With DFT-r2SCAN, we obtain for Sc4SiTe2Se (space group P2/m) a volume of 23.0 Å³/atom.
With DFT-r2SCAN, we obtain for Ti5Pd4P4 (space group I4/m) a C11 of 277 GPa, a C12 of 90.4 GPa, a C13 of 150 GPa, a C33 of 256 GPa, a C44 of 100 GPa and a C66 of 60.0 GPa.
Calculations on Zn<sub>3</sub>MnCr<sub>8</sub>Se<sub>16</sub> (space group #160) with DFT-r2SCAN yield an effective DOS N<sub>v</sub> (T = 300 K) of 1.4e+20 cm⁻³, an energy offset ΔE to the next same-spin valence band of 0.00 eV and a splitting between the highest spin-up and highest spin-down valence states of 0.34 eV.
With DFT-r2SCAN, we obtain for Ni5Zn4Ga (space group P4/mmm) a hyperbolic window width of 0.00 eV and an average imaginary part of the interband relative permittivity (800–2500 nm) of 21.
Calculations on BaInF5 (space group C2/c) with DFT-r2SCAN yield a hydrostatic bulk modulus of 54.7 GPa.
Calculations on Cu2BeBr4 (space group I-42m) with DFT-r2SCAN yield a volume of 23.8 Å³/atom.
With DFT-r2SCAN, we obtain for Ca6HfO8 (space group Fm-3m) a conduction-band effective mass of 0.77 m_e.
Calculations on AlW<sub>4</sub>S<sub>8</sub> (space group #216) with DFT-r2SCAN yield a formation energy from the elements of -0.85 eV atom⁻¹.